DFT results

According to PBEsol, monoclinic HgInGaS4 [P2, No. 3] (2 + 2 superlattice) has a density of 5.131 g cm⁻³, a ⟨dNN⟩ of 2.378 Å, a unit-cell edge length a of 5.560 Å, a b of 10.69 Å, a c-axis length of 5.589 Å and a β angle of the conventional unit cell of 90.00 °.

According to r2SCAN, orthorhombic ordered Y2Al0.5Ga0.5Sn2 [Pmmn, No. 59] (2 + 2 superlattice) has a density of 6.038 g cm⁻³, a ⟨dNN⟩ of 2.969 Å, a unit-cell edge length a of 6.766 Å, a b of 8.965 Å, a c-axis length of 8.407 Å and an avg. distance from Ga to its 8 NNs of 3.057 Å.

At the PBEsol level, tetragonal Co2AgSn [P4/mmm, No. 123] shows a density of 10.27 g cm⁻³, a ⟨dNN⟩ of 2.647 Å, a unit-cell edge length a of 4.028 Å, a c-axis length of 3.434 Å and an avg. distance from Sn to its 12 NNs of 2.714 Å.

According to PBEsol, tetragonal PtAuNiGa [P4/nmm, No. 129] (1 + 1 superlattice) has a density of 15.34 g cm⁻³, a ⟨dNN⟩ of 2.646 Å, a unit-cell edge length a of 3.933 Å, a c-axis length of 7.284 Å, an avg. distance from Pt to its 12 NNs of 2.679 Å and an avg. distance from Au to its 12 NNs of 2.749 Å.